Ru in place of an interfacial Al atom in the Al$_3$Sc(111)/Ti(0001) coincidence cell (Al site, d = 1.2 Å from interface, 0.87 nm²/solute atom, surface cells 1:4, twist θ = 0°, ε(Ti) = -1.6% and -1.6%) was studied in r2SCAN (remark: not checked against measurements; an idealized interface, with no sites tried inside the Ti), where its ΔE$_{seg}$ from a substitutional site in bulk Al$_3$Sc (negative = attractive) equals 0.35 eV.
Ni substituting for Sc at the Σ3 (112)[1$\bar{1}$0] symmetric tilt grain boundary in L1_2 Al$_3$Sc (Sc substitutional site, 0.4 Å off the boundary plane, 1 solute/1.64 nm²) was studied in r2SCAN (remark: not checked against measurements; the solute relaxes over 1 Å off that site), where its ΔE$_{seg}$ from a substitutional site in bulk Al$_3$Sc (negative = attractive) equals -0.92 eV.
Within r2SCAN, substitutional P on the Sc sublattice at the Al$_3$Sc(111)/N-terminated wurtzite AlN(000$\bar{1}$) coincidence interface (on the most strongly compressed Sc site, 1.16 nm²/solute, 4:13 matched surface cells, rotated 13.9°, AlN strained by 3.2%/3.2%) (remark: not checked against measurements; an idealized interface, with no sites tried inside the AlN; the solute relaxes over 1 Å off that site) is found to have a ΔE$_{seg}$ from a substitutional site in bulk Al$_3$Sc (negative = attractive) of -1.14 eV.
Within r2SCAN+rVV10, Co replacing Sc at the coincidence-site interface joining the (111) face of Al$_3$Sc to a graphene bilayer (most compressed Sc site, substitutional, solute density 1 per 0.87 nm², matching ratio 3:16 surface cells, θ = 30°, graphene strain of 1.8% and 1.8%) (remark: not checked against measurements; an idealized interface, with no sites tried inside the graphene) is found to have a ΔE$_{seg}$ from a substitutional site in bulk Al$_3$Sc (negative = attractive) of -0.54 eV.